Simulation summary

1. Mo2C [Pbcn], (010) surface, 9.0 Å film: MACE-MPA-0 (machine-learned potential) surface energy 3.0 J/m2
2. rock salt ScN(001) surface [#225], 4.5 Å film: PET-OMat-S (machine-learned potential) surface energy 1.1 J/m2
3. WMo$_{2}$(001) surface [#63], 11.1 Å film: EAM (force field) surface energy 2.3 J/m2
4. AgTaS3 [Cmcm], (110) surface, 13.2 Å film: rev-vdW-DF2 (remark: doubtful: it includes the strain energy of another functional's geometry) surface energy 1.1 J/m2
5. CSi$_{4}$(010) surface [#12], 5.2 Å film: MACE-MPA-0 (machine-learned potential) surface energy 1.0 J/m2
6. FeCoB$_{2}$(100) surface [#31], 7.5 Å film: PBEsol surface energy 3.4 J/m2
7. CuAl$_{4}$(110) surface [#71], 9.0 Å film: PET-MAD-S 1.6 (machine-learned potential) surface energy 1.0 J/m2
8. BaSrZn$_{2}$O$_{2}$S$_{2}$(010) surface [#38], 5.8 Å film: PBE (remark: doubtful: it includes the strain energy of another functional's geometry) surface energy 0.9 J/m2
9. CoAuSi$_{2}$(010) surface [#26], 12.0 Å film: PBE surface energy 1.3 J/m2
10. MgHf2O5 [Cmcm], (001) surface, 5.2 Å film: r2SCAN surface energy 2.0 J/m2
11. GeSiO4 [Cmmm], (100) surface, 6.1 Å film: PW91 (remark: doubtful: it includes the strain energy of another functional's geometry) surface energy 0.8 J/m2
12. Nb$_{2}$Se$_{3}$(010) surface [#11], 6.9 Å film: PBE surface energy 0.7 J/m2
13. TaMoCN [P3m1], (11-20) surface, 5.9 Å film: PBE surface energy 2.4 J/m2
14. L10 NiFe [P4/mmm], (110) surface, 7.1 Å film: PBEsol (remark: doubtful: it includes the strain energy of another functional's geometry) surface energy 3.0 J/m2
15. HfZrSiGe(100) surface [#31], 7.6 Å film: PBE (remark: doubtful: it includes the strain energy of another functional's geometry) surface energy 1.7 J/m2
16. MgCuAl$_{2}$(001) surface [#63], 14.2 Å film: PBEsol (remark: doubtful: it includes the strain energy of another functional's geometry) surface energy 1.6 J/m2